r2SCAN+rVV10 run on Ta(NMe2)5 adsorbed on Ir(111), with a quarter layer of O in fcc hollows (2×2), coverage 0.98 per nm², reacted: split into TaC10H28N5 (on Ir and O) and 2 × H (on Ir), 3 C-H bonds opened and 1 N-H bond formed (remark: not checked against measurements; other products may be lower) finished: reactive adsorption energy from the gas (negative if exothermic) = -2.95 eV
r2SCAN ΔSCF on r2SCAN+rVV10 geometries run on hydroxylated monoclinic HfO2 (-111) facet with 2.3 terminal OH and 2.3 μ-OH groups per nm², O atom (bonded to H and C; donating an H bond to O) of intact adsorbed EtCOOH, at a coverage of 0.76/nm² (remark: its lab check passed, but had no case like this; at best metastable, as a reacted form is lower) finished: core-level O 1s binding energy (from the vacuum level of the adsorbate-free surface, calibrated to one measured line) = 538.19 eV, core-level O 1s binding-energy shift (relative to the substrate's own line) = 2.98 eV, initial-state part of the O 1s shift (relative to the substrate's own line) = 1.52 eV, final-state (screening) part of the O 1s shift (relative to the substrate's own line) = 1.46 eV
r2SCAN meta-GGA run on amorphous InGaZnO4 cooled from the melt at 270 K/ps, Zn atom (bonded to 4 O and 1 H; to 6 O without the defect; 1.80 Å from the defect) at interstitial H (charge -1; as H on metal; nearest metals Ga at 1.8 Å, Zn at 1.8 Å, Zn at 2.0 Å, Ga at 2.7 Å and In at 3.5 Å) (remark: not checked against measurements; a learned potential made the glass; usually not the lowest form at this charge; without the cell's charged background, about 0.2 eV higher per unit of positive charge; with the core hole its sign may differ) finished: initial-state Zn 1s binding-energy shift (relative to its element's mean in the defect-free film) = 0.06 eV, initial-state Zn 1s binding-energy shift (relative to the same atom without the defect) = 0.24 eV
B3LYP-D4/C-PCM with no outer waters run on aqueous-phase [Zr(H2PO2)(OH)3(H2O)2], distorted octahedral, singlet, ligand bound by 1 O; ligand, in any protonation state: hypophosphite finished: highest harmonic wavenumber = 3841 cm-1
r2SCAN+rVV10 run on amorphous SiO2, one N2 molecule, at one cell's bottleneck, in a ring of 9 Si and 9 O atoms, centred 2.58 Å from the nearest atom of the undisturbed glass, closest contact N to O 2.75 Å, at the transition state (remark: a learned potential made the glass) finished: harmonic wavenumber of the guest with the glass held still (highest mode) = 2500 cm-1, harmonic wavenumber of the guest with the glass held still (2nd highest mode) = 200 cm-1, harmonic wavenumber of the guest with the glass held still (3rd highest mode) = 170 cm-1, harmonic wavenumber of the guest with the glass held still (4th highest mode) = 100 cm-1, harmonic wavenumber of the guest with the glass held still (5th highest mode) = 70 cm-1
DD-PBE0 run on N on O's site in amorphous Ga-Zn oxide (Ga:Zn = 1:5), at an O site originally bonded to Ga at 1.87 Å, Zn at 2.02 Å, Zn at 2.03 Å, Zn at 2.12 Å, Fermi level at the conduction band minimum, against ½N2 and ½O2 (remark: a learned potential made the glass; not checked against measurements, and a related check on crystals missed; a single hole may be bound too weakly; one site in one model) finished: formation energy (charge 0) = 4.80 eV
ωB97M-V without VV10//ωB97X-D3(BJ) run on gaseous SnCl2I2, name: dichlorodiiodotin (remark: not checked against measurements) finished: mean static electronic polarizability = 20.4 Å³
HSE06 hybrid DFT run on Al2O3 on In0.5Ga0.5As(001) with cation termination, Ga atom (bonded to 1 O at 1.80 Å and 2 As at 2.42 to 2.50 Å; 0.0 Å from the defect's centre; 0.9 Å into the In0.5Ga0.5As from the interface) at a Ga dangling bond (backed by two As and one O) (charge +1; 0.9 Å into the In0.5Ga0.5As from the interface) in a stack (remark: one small model of the interface; the alloy is an ordered stand-in) finished: intrinsic-atomic-orbital (IAO) charge of Ga (ground state) = 0.62 e
r2SCAN ΔSCF on r2SCAN+rVV10 geometries run on bare Mo(110), C atom (in C2H6Ga; bonded to 3 H and Ga, and to Mo of the surface) of the adsorbed product of the step GaMe3 → GaMe2* + Me*, coverage 0.89 per nm² (remark: not checked against measurements; the product may have lower forms) finished: core-level C 1s binding-energy shift (relative to C bonded to 3 H and Ga in gaseous GaMe3, after adding the adsorbate-free surface's work function) = -1.51 eV, initial-state part of the C 1s shift (relative to C bonded to 3 H and Ga in gaseous GaMe3, after adding the adsorbate-free surface's work function) = 1.37 eV, final-state (screening) part of the C 1s shift (relative to C bonded to 3 H and Ga in gaseous GaMe3, after adding the adsorbate-free surface's work function) = -2.88 eV
r2SCAN+rVV10 run on polar o-ZrO2 (Pca2_1) with a cation sublattice that is 12.5% Ta and 3.12% vacant, the vacancies compensating the Ta, fully relaxed at zero stress, one Zr27Ta4O64 special quasirandom structure, uniform switching path that exchanges the polar and spacer layers finished: mean travel of the anions relative to the cations = 0.569 Å, effective charge of an anion over its travel = -1.96 e
optB86b-vdW on r2SCAN geometries run on Ta2C in P-3m1, aluminum replacing tantalum (AlTa) (remark: not checked against measurements) finished: solution energy (against bulk Al and bulk Ta) = 1.75 eV
DD-RSH-CAM run on zircon (ZrSiO4), bismuth replacing zirconium (BiZr) (remark: spin-orbit coupling matters here, and is left out; a charge may not be stable; this method missed its lab check) finished: transition level above valence band (+1/0) = 2.71 eV, transition level below conduction band (+1/0) = 5.26 eV, transition level above valence band (0/-1) = 2.77 eV, transition level below conduction band (0/-1) = 5.21 eV
r2SCAN+rVV10//rev-vdW-DF2 run on the reaction cyclo[CH2CH2CH2CH2CH2CH]* → cyclo[CH2CH2CH2CH2CHCH]* + H* on Rh(111) (remark: not checked against measurements; the slab's lower magnetic state isn't used) finished: reaction energy (each species adsorbed separately) = -0.44 eV
r2SCAN+rVV10 run on 2H-MoSe2, phosphorus interstitial (P_i) (remark: this charge state isn't settled) finished: Bader charge of the P atom (defect charge +1) = -0.24 e
r2SCAN ΔSCF on r2SCAN+rVV10 geometries run on clean α-Al2O3(0001) slab, I atom (bonded to Hf) of intact adsorbed HfI4, at a coverage of 0.73/nm² (remark: its lab check passed, but had no case like this; at best metastable, as a reacted form is lower) finished: core-level I 3d5/2 binding energy (from the vacuum level of the adsorbate-free surface, calibrated to one measured line) = 623.85 eV
r2SCAN+rVV10 run on amorphous Si3N4, reaction Si-N + NH3 → Si-NH2 + H-N of one molecule with one Si-N bond, at one 1.74 Å bond picked as typical, with the attacked Si bonded to 4 N, and the leaving N to 3 Si at angles of 109° and 130° to the bond, in the product (remark: a learned potential made the glass; other bonds change too; the attacked bond doesn't fully break) finished: Bader charge of the attacked Si = 3.10 e, Bader charge of the leaving N = -2.07 e, Bader charge of the molecule's N = -1.62 e, Bader charge of the transferred H = 0.47 e